{"formula": "calcium zirconium oxide Ca2ZrO4", "sg": "I4/mmm, No. 139", "case": "lattice fixed to that of Ca2MoO4", "xc": "HSE06 hybrid DFT", "calculated smallest direct gap [eV]": 5.401}
{"formula": "CdMg4S2Se3", "sg": "Imm2", "xc": "r2SCAN meta-GGA", "remark": "doubtful", "reciprocal of the direction-averaged inverse hole effective mass [m₀]": 0.705}
{"formula": "uranium iron silicide UFe2Si2", "sg": "I4/mmm, No. 139", "case": "ε_biax = +1.5% in the (001) plane", "xc": "SevenNet-l3i5 (machine-learned potential)", "lowest q = 0 optical phonon frequency ν_opt (minus sign if imaginary) [cm-1]": 91.93}
{"formula": "ordered MgS0.25Se0.5Te0.25", "sg": "Pmm2, No. 25", "case": "2 GPa", "xc": "r2SCAN meta-GGA", "mean atomic volume [Å³ per atom]": 25.9}
{"formula": "cobalt iron boride CoFe7B4", "sg": "Amm2, No. 38", "xc": "DFT (PBEsol)", "volumetric mass density [g/cm^3]": 7.954, "average nearest-neighbor distance [Å]": 2.102, "lattice constant a [Å]": 7.026, "b [Å]": 4.153, "length of lattice vector c [Å]": 7.056, "mean Fe-site bond distance (CN = 15) [Å]": 2.450}
{"formula": "magnesium ruthenium cobalt carbide MgRuCo2C", "sg": "P4/mmm, No. 123", "xc": "DFT (PBEsol)", "elastic tensor component C13 [GPa]": 105.4, "elastic tensor component C33 [GPa]": 521.2, "elastic tensor component C44 [GPa]": 93.41, "highest spin magnetic moment among all atomic sites [Bohr magnetons]": 0.841, "magnetocrystalline anisotropy per atom (positive favours an easy axis over an easy plane) [meV per atom]": -0.085, "K_u [MJ/m³]": -1.205}
{"formula": "Mg3PN3", "sg": "P63/mmc", "case": "at 3 GPa", "xc": "r2SCAN meta-GGA", "lattice constant a [Å]": 3.483, "length of lattice vector c [Å]": 16.78, "volumetric mass density [g/cm^3]": 2.748, "average nearest-neighbor distance [Å]": 1.852, "shortest center-to-vertex distance in the N coordination polyhedron [Å]": 1.625, "longest N–X distance (X = first-shell neighbor) [Å]": 2.035}
{"formula": "Hf-Pd compound Hf5Pd2", "sg": "I4/mmm, No. 139", "xc": "LAK", "remark": "doubtful: it includes the strain energy of another functional's geometry", "heat of formation [eV atom⁻¹]": -0.24}
{"formula": "Mn6B2Si", "sg": "Immm, No. 71", "case": "ε_biax = -0.8% in the (100) plane", "xc": "DFT (PBEsol)", "mean atomic volume [Å³ per atom]": 9.2}
{"formula": "W-Zn-Al compound WZnAl2", "sg": "Pmm2, No. 25", "xc": "PET-OMAD-S (machine-learned potential)", "mean atomic volume [Å³ per atom]": 14.9}
{"formula": "ordered CaZr0.5Ti0.5O3", "sg": "P4/mmm, No. 123", "xc": "GW (G₀W₀@r²SCAN)", "calculated smallest direct gap [eV]": 3.950}
{"formula": "ruthenium oxide RuO4", "sg": "C2/c, No. 15", "case": "ε_biax = +1% in the (001) plane", "xc": "DFT-LDA", "mean atomic volume [Å³ per atom]": 13.4}
{"formula": "copper magnesium chloride Cu2MgCl4", "sg": "Ama2, No. 40", "xc": "PBEsol0", "remark": "doubtful: it includes the strain energy of another functional's geometry", "total-energy difference E − E(ordered I-42m) [meV per atom]": 20.25}
{"formula": "PbY6Ge3Si4", "sg": "P1, No. 1", "case": "ε_biax = -1.5% in the (001) plane", "xc": "mBEEF", "electronic density of states near the Fermi level (within about 0.4 eV) [states/eV per atom]": 0.397}
{"formula": "Sn5S3Te2", "sg": "Immm", "xc": "DFT (PBEsol)", "heat of formation [eV atom⁻¹]": -0.36}
{"formula": "CTe2", "sg": "P4_2/mnm, No. 136", "case": "1.5 GPa", "xc": "HSE06+D3(BJ)", "calculated band gap E_g [eV]": 0.60}
{"formula": "TiCo2PtAl2", "sg": "Amm2", "case": "on the lattice of TiCo2NiAl2", "xc": "r2SCAN meta-GGA", "average nearest-neighbor distance [Å]": 2.451, "mean Pt-site bond distance (CN = 8) [Å]": 2.540}
{"formula": "Ag-Cu-Al compound Ag4Cu3Al", "sg": "I4/mmm, No. 139", "case": "+3.6% [001] uniaxial strain", "xc": "HSE06 hybrid DFT", "calculated band gap E_g [eV]": 0.00}
{"formula": "PbSrSSe", "sg": "R3m, No. 160", "xc": "B1WC", "calculated smallest direct gap [eV]": 2.314}
{"formula": "Mn5S6", "sg": "P-31c", "xc": "r2SCAN meta-GGA", "remark": "not the ground state", "electronic density of states near the Fermi level (within about 0.4 eV) [states/eV per atom]": 0.385, "spin polarization around the Fermi energy [%]": 93.91, "highest spin magnetic moment among all atomic sites [Bohr magnetons]": 4.336}
{"formula": "Mn-Ti-Zr compound MnTiZr6", "sg": "P-6m2, No. 187", "xc": "MACE-MPA-0 (machine-learned potential)", "heat of formation [eV atom⁻¹]": 0.08}
{"formula": "cesium manganese fluoride Cs2MnF6", "sg": "P-3m1, No. 164", "case": "ε_biax = +2% in the (0001) plane", "xc": "DFT-LDA", "magnetic moment per atom [Bohr magnetons per atom]": 0.33}
{"formula": "Sc-Pt-Cu-In compound ScPtCuIn", "sg": "F-43m, No. 216", "xc": "r²SCAN+SOC", "mean atomic volume [Å³ per atom]": 16.9}
{"formula": "Nb-Ru-Co-Al compound NbRuCoAl", "sg": "Pmmm, No. 47", "xc": "HSE06 hybrid DFT", "remark": "without LO-TO splitting", "highest Γ-point phonon frequency [cm-1]": 340}
{"formula": "Ta-Co-Al compound TaCo4Al5", "sg": "P4/mmm, No. 123", "xc": "DFT (PBEsol)", "lowest q = 0 optical phonon frequency ν_opt (minus sign if imaginary) [cm-1]": 83.64}
{"formula": "Pb2Cd3S4Se", "sg": "R3m", "xc": "r2SCAN meta-GGA", "mean atomic volume [Å³ per atom]": 29.7}
{"formula": "KAsNb2O6", "sg": "Amm2", "case": "at 6 GPa", "xc": "r2SCAN meta-GGA", "lattice constant a [Å]": 8.122, "b [Å]": 5.577, "length of lattice vector c [Å]": 5.631, "volumetric mass density [g/cm^3]": 5.154, "average nearest-neighbor distance [Å]": 2.002, "mean Nb-site bond distance (CN = 6) [Å]": 2.004}
{"formula": "PbZnO2", "sg": "P4mm", "xc": "DFT-LDA", "heat of formation [eV atom⁻¹]": -1.22}
{"formula": "Gd-Pd-In compound Gd2Pd6In", "sg": "P-3m1, No. 164", "xc": "LDA+U", "magnetic moment per atom [Bohr magnetons per atom]": 1.59}
{"formula": "C6H14N8NiO2", "sg": "P2_1/c, No. 14", "case": "8 GPa", "xc": "rVV10", "effective mass of electrons [m₀]": 3.74}
{"formula": "CaBa3Ge2O9", "sg": "P-3m1, No. 164", "xc": "DFT (PBEsol)", "mean atomic volume [Å³ per atom]": 13.5}
{"formula": "TlNO2", "sg": "P3_121, No. 152", "case": "ε_biax = -1.2% in the (0001) plane", "xc": "DFT (PBEsol)", "mean atomic volume [Å³ per atom]": 15.7}